First-principles data

Q: What does DFT-LDA give for the (10-10) surface of wurtzite AlN [P63mc] (5.4 Å film) (remark: doubtful: it includes the strain energy of another functional's geometry)?
A: The surface formation energy is 2.25 J/m^2.

Task: estimate the RPBE result for the (11-20) surface of α-GeTe [R3m] (4.2 Å film) (remark: doubtful: it includes the strain energy of another functional's geometry).
Answer: surface formation energy 0.05 J/m^2

Experiment gives the (110) surface of GaP (F-43m) a surface energy of 0.94 J/m² ((110) face, fracture energy, fracture experiments).
Task: estimate the DFT (PBEsol) result for GaP(110) surface (thickness t = 7.7 Å).
Answer: surface formation energy 0.87 J/m^2

Task: estimate the MACE-MPA-0 (machine-learned potential) result for the (001) surface of AlPO4 [P21] (4.5 Å film).
Answer: surface formation energy 0.46 J/m^2

Q: What does DFT (PBEsol) give for SnBa2(010) surface [Pnma, orthorhombic] (thickness t = 5.5 Å)?
A: The surface formation energy is 0.43 J/m^2.

Task: estimate the EAM (force field) result for the (111) surface of β-MgPd3 [Pm-3m] (9.0 Å film).
Answer: surface formation energy 1.02 J/m^2

Task: estimate the LDA (VWN) result for L12 FePd3(111) surface [Pm-3m, cubic] (thickness t = 4.4 Å) (remark: doubtful: it includes the strain energy of another functional's geometry).
Answer: surface formation energy 1.93 J/m^2

Task: estimate the PET-MAD-S 1.6 (machine-learned potential) result for ordered Ge0.5Si0.5C(11-20) surface [R3m, rhombohedral] (thickness t = 6.3 Å).
Answer: surface formation energy 2.04 J/m^2

Task: estimate the revPBE+D3(BJ) result for CuO(101) surface [P4_2/mmc, tetragonal] (thickness t = 7.7 Å) (remark: doubtful: it includes the strain energy of another functional's geometry).
Answer: surface formation energy 1.21 J/m^2

Task: estimate the PW91 result for GaInNSb(11-20) surface [R3m, rhombohedral] (thickness t = 5.8 Å).
Answer: surface formation energy 0.43 J/m^2

Experiment gives Fe (Im-3m) a mean surface energy of 1.95 J/m² (in ultra high vacuum or helium).
Task: estimate the DFT (PBE) result for bcc Fe(110) surface (thickness t = 16.0 Å).
Answer: surface formation energy 2.48 J/m^2

Task: estimate the DFT (PBE) result for AlGaNP(11-20) surface [P3m1, trigonal] (thickness t = 5.2 Å).
Answer: surface formation energy 0.60 J/m^2

Task: estimate the DFT (r2SCAN) result for Al2Ga2InSb5(11-20) surface [R3m, rhombohedral] (thickness t = 4.5 Å) (remark: doubtful: it includes the strain energy of another functional's geometry).
Answer: surface formation energy 0.45 J/m^2

Q: What does SevenNet-0 (machine-learned potential) give for Mo3KTe3(0001) surface [P6_3/m, hexagonal] (thickness t = 6.8 Å)?
A: The surface formation energy is 0.56 J/m^2.

Q: What does SevenNet-0 (machine-learned potential) give for CuAuPtCo(110) surface [Pmm2, orthorhombic] (thickness t = 4.4 Å)?
A: The surface formation energy is 1.31 J/m^2.

Task: estimate the PW91 result for InSe(010) surface [Pnnm, orthorhombic] (thickness t = 16.7 Å) (remark: doubtful: it includes the strain energy of another functional's geometry).
Answer: surface formation energy 0.60 J/m^2